{"compound": "Ag2CdSnSe2S2", "space_group": "Pc", "system": "(010) surface", "method": "the study of adsorption in HSE06+D4 (starting from r²SCAN+rVV10's structures)", "remark": "at this coverage", "H adsorption energy (HSE06+D4) [eV]": 1.09}